{"compound": "Ti4CN3", "space_group": "Pm-3m", "system": "point defect F_{C}, 1 of 4 replaced", "method": "PBEsol", "remark": "doubtful", "energy of substitution [eV]": -2.4}
{"compound": "In3GaP2As2", "space_group": "P-4m2", "system": "Si substituting for Ga, 1 in 4", "method": "MACE-MPA-0 (machine-learned potential)", "energy of substitution [eV]": 1.1}
{"compound": "ordered Si0.5Ge0.5", "space_group": "P21/m", "system": "point defect As_{Ge} (next to 3 Ge and 1 Si), biaxially strained by +2% in the (001) plane ({110} in cubic notation), substituted fraction 1/16", "method": "LDA", "remark": "doubtful: it includes the strain energy of another functional's geometry", "energy of substitution [eV]": 0.5}
{"compound": "sphalerite-type CdTe", "system": "point defect In_{Cd}, 1 of 16 replaced", "method": "PET-OMAD-S (machine-learned potential)", "energy of substitution [eV]": 0.4}
{"compound": "TiTaSi4", "space_group": "C2", "system": "Zr substituting for Ti, 1 in 5", "method": "PET-MAD-S 1.6 (machine-learned potential)", "energy of substitution [eV]": 0.0}
{"compound": "CoAl3", "space_group": "Pm-3m", "system": "Pb substituting for Al, 1 in 24", "method": "PBEsol", "energy of substitution [eV]": 2.6}
{"compound": "MoW3Se6Te2", "space_group": "P3m1", "system": "point defect Cl_{Te} (site 2 of 2), 1 of 8 replaced", "method": "MACE-MPA-0+D3(BJ) (machine-learned potential)", "energy of substitution [eV]": -1.1}
{"compound": "galena (PbS)", "system": "point defect P_{S}, 1 of 16 replaced", "method": "PET-OMat-S (machine-learned potential)", "energy of substitution [eV]": 1.6}
{"compound": "vacancy-ordered double perovskite SnRb2Br6", "system": "point defect Ba_{Rb}, 1 of 8 replaced", "method": "optB88-vdW", "remark": "doubtful: it includes the strain energy of another functional's geometry", "energy of substitution [eV]": -2.1}
{"compound": "Ga4Se3S", "space_group": "P3m1", "system": "Zn substituting for Ga (site 1 of 4), 1 in 16", "method": "SevenNet-l3i5+D3(BJ) (machine-learned potential)", "energy of substitution [eV]": 0.7}
{"compound": "YSc3O6", "space_group": "R3", "system": "Sn substituting for Sc (site 1 of 3), 1 in 12", "method": "PBEsol", "energy of substitution [eV]": 6.5}
{"compound": "AlInMgO4", "space_group": "R3m", "system": "point defect Si_{Al}, 1 of 4 replaced", "method": "PBE+D3(BJ)", "remark": "doubtful: it includes the strain energy of another functional's geometry", "energy of substitution [eV]": 2.5}
{"compound": "zinc-blende GaP", "space_group": "F-43m", "system": "point defect Ge_{Ga}, 1 of 16 replaced", "method": "PET-OMat-S (machine-learned potential)", "energy of substitution [eV]": 1.0}
{"compound": "rutile GeO2", "space_group": "P42/mnm", "system": "P substituting for O, 1 in 16", "method": "r2SCAN", "remark": "doubtful: it includes the strain energy of another functional's geometry", "energy of substitution [eV]": 7.4}
{"compound": "Mg2HfSiAs4", "space_group": "I-4", "system": "In substituting for Si, 1 in 4", "method": "PBEsol", "energy of substitution [eV]": 0.8}
{"compound": "ordered W0.5Mo0.5Te2", "space_group": "P-6m2", "system": "point defect Se_{Te} (next to 3 W), 1 of 16 replaced", "method": "r2SCAN+rVV10", "energy of substitution [eV]": -0.7}
{"compound": "AlGaAsSb", "space_group": "P3m1", "system": "point defect Cd_{Al}, 1 of 9 replaced", "method": "LDA", "remark": "doubtful: it includes the strain energy of another functional's geometry", "energy of substitution [eV]": 1.0}
{"compound": "ordered Mg0.8Zn0.2O", "space_group": "R-3m", "system": "point defect N_{O} (site 3 of 3), 1 of 20 replaced", "method": "PBE+D3", "remark": "doubtful: it includes the strain energy of another functional's geometry", "energy of substitution [eV]": 4.8}
{"compound": "β-AuTi3", "space_group": "Pm-3n", "system": "point defect Pt_{Au}, 1 of 8 replaced", "method": "LDA", "remark": "doubtful: it includes the strain energy of another functional's geometry", "energy of substitution [eV]": -1.1}
{"compound": "Ga2In3P4As", "space_group": "Cm", "system": "point defect Te_{P} (site 2 of 4), 1 of 12 replaced", "method": "RPBE", "remark": "doubtful: it includes the strain energy of another functional's geometry", "energy of substitution [eV]": 0.3}
{"compound": "Ti3Pd5", "space_group": "P4/mmm", "system": "Mg substituting for Ti (next to 10 Pd and 4 Ti), 1 in 12", "method": "PBEsol", "energy of substitution [eV]": 0.8}
{"compound": "rhombohedral TiBaO3", "system": "point defect Fe_{Ti}, 1 of 7 replaced", "method": "PBEsol", "energy of substitution [eV]": 6.6}
{"compound": "Ta6C2N", "space_group": "P312", "system": "point defect B_{C} (site 1 of 2), 1 of 6 replaced", "method": "r2SCAN", "energy of substitution [eV]": 0.8}
{"compound": "NaHF2", "space_group": "I4/mcm", "system": "point defect Mg_{Na}, 1 of 8 replaced", "method": "PET-MAD-S 1.6 (machine-learned potential)", "energy of substitution [eV]": 1.2}
{"compound": "La3Co4Sn13", "space_group": "Pm-3n", "system": "In substituting for Sn (12-fold site), 1 in 26", "method": "r2SCAN", "energy of substitution [eV]": -0.1}
{"compound": "Pt2SrBaAs2", "space_group": "P-3m1", "system": "point defect Ca_{Ba}, 1 of 4 replaced", "method": "PBEsol", "energy of substitution [eV]": 0.2}
{"compound": "ZrNbO4", "space_group": "P-4m2", "system": "N substituting for O (next to 2 Nb), 1 in 16", "method": "PW91", "remark": "doubtful: it includes the strain energy of another functional's geometry", "energy of substitution [eV]": 1.8}
{"compound": "ordered WS1.5Se0.5", "space_group": "P3m1", "system": "point defect N_{S} (site 3 of 3), 1 of 12 replaced", "method": "PBE+D3(BJ)", "energy of substitution [eV]": 1.7}
{"compound": "LaCl3", "space_group": "P-3", "system": "Se substituting for Cl, 1 in 18", "method": "PBE", "energy of substitution [eV]": 2.9}
{"compound": "MoWSe2Te2", "space_group": "P3m1", "system": "point defect Bi_{Se} (site 1 of 4), 1 of 16 replaced", "method": "r2SCAN+rVV10", "energy of substitution [eV]": 2.4}
{"compound": "Ga5Al2Sb7", "space_group": "Imm2", "system": "Si substituting for Ga (site 1 of 3), 1 in 10", "method": "PET-OMAD-S (machine-learned potential)", "energy of substitution [eV]": 0.8}
{"compound": "NaNO2", "space_group": "Imm2", "system": "F substituting for O, 1 in 16", "method": "r2SCAN", "energy of substitution [eV]": -0.5}